formula, theory, remark, "adatom binding energy at the foot of the step, relative to the free atom (negative if bound) [eV]"
a single Ru adatom at a B step (with a triangular microfacet) of Os(0001), DFT-PBEsol, the same calculation in r2SCAN+rVV10 missed its lab check on metal adatoms; functionals disagree on its spin, -7.107
"a single Al adatom at an A step (with a square microfacet), with Ag in every second site of its edge, of Al(111)", DFT-PBEsol, "the same calculation in r2SCAN+rVV10 missed its lab check on metal adatoms; the adatom is metastable, as it's lower once it enters or rearranges the surface; the added element's arrangement is assumed", -3.635
lone Au adatom at a square-microfaceted A step on Pt(111), RPBE, the same calculation in r2SCAN+rVV10 missed its lab check on metal adatoms, -2.753
lone Mo adatom on stepped Ag(111) at the B step (triangular microfacet), r2SCAN+rVV10, "this method missed its lab check on metal adatoms; the adatom is metastable, as it's lower once it enters or rearranges the surface", -2.640
lone Ta adatom at a square-microfaceted A step on Cu(111), r2SCAN+rVV10, "this method missed its lab check on metal adatoms; the adatom is metastable, as it's lower once it enters or rearranges the surface; functionals disagree on its spin", -5.446
single Co adatom at a close-packed step on the Rh(100) surface, r2SCAN+rVV10, this method missed its lab check on metal adatoms; the program warned about an electronic state; the slab's magnetism may be an artefact, -4.849
a single Sb adatom at a close-packed step of fcc Co(100), RPBE, not checked against measurements, -3.968
lone Ag adatom on stepped Zn(0001) at the B step (triangular microfacet), r2SCAN+rVV10, this method missed its lab check on metal adatoms, -2.777